First-principles data

N$_{3}$VZn$_{2}$ (space group Cmc2$_{1}$), Vac$_{N}$ center, Wyck. 8b, frac. coords. 0.15 0.18 0.39
functional: DFT-HSE06
(0/-) acceptor level above the valence band: 1.93 eV
(0/-) acceptor level below the conduction band: 0.42 eV

AgBaSr (space group C2/m)
functional: DFT-r2SCAN
net spin moment: 0.00 μB/atom